Computed values

r2SCAN+rVV10 predicts that a Mo atom (bonded to 6 F, and to O of the surface) of intact adsorbed MoF6 on bare α-Al2O3(0001) (coverage 0.73 per nm²) (remark: partly dissociated, with a bond stretched by over 18%; at best metastable, as a reacted form is lower; a bond of the surface opens) has a shortest Mo-F bond distance of 1.82 Å, a d_max(Mo–F) of 2.28 Å, a molybdenum–oxygen bond distance to the surface of 1.84 Å and a vertical offset Δz from the highest non-H atom of the pre-adsorption surface of 2.5 Å.
r2SCAN+rVV10 predicts that a Mo atom (bonded to 6 F, and to O of the surface) of intact adsorbed MoF6 on a-InGaZnO4 functionalized with OH at 6.9 groups/nm² (surface coverage 0.86 nm⁻²) (remark: one small patch, and a learned potential made the glass; the surface is metastable, as it has a lower form; at best metastable, as a reacted form is lower; a bond of the surface opens) has a shortest Mo-F bond distance of 1.84 Å, a d_max(Mo–F) of 2.09 Å, a molybdenum–oxygen bond distance to the surface of 1.75 Å and a vertical offset Δz from the highest non-H atom of the pre-adsorption surface of 1.0 Å.
r2SCAN+rVV10 gives a Mo atom (bonded to 6 F, and to O of the surface) of intact adsorbed MoF6 on Ru(0001), with a quarter layer of O in hcp hollows (2×2) (coverage 0.99 per nm²) (remark: partly dissociated, with a bond stretched by over 18%) a shortest Mo-F bond distance of 1.83 Å, a d_max(Mo–F) of 2.18 Å, a molybdenum–oxygen bond distance to the surface of 2.12 Å and a vertical offset Δz from the highest non-H atom of the pre-adsorption surface of 1.5 Å.
r2SCAN+rVV10 predicts that a Mo atom (in F5Mo; bonded to 5 F, and to 2 O of the surface) of the adsorbed product of the step MoF6 → MoF5* + F* on bare m-HfO2(-111) surface (surface coverage 0.76 nm⁻²) (remark: the product may have lower forms) has a shortest Mo-F bond distance of 1.84 Å, a d_max(Mo–F) of 2.09 Å, a shortest Mo–O bond length to the surface of 1.65 Å, a longest Mo–O bond length to the surface of 2.27 Å and a vertical offset Δz from the highest non-H atom of the pre-adsorption surface of 1.6 Å.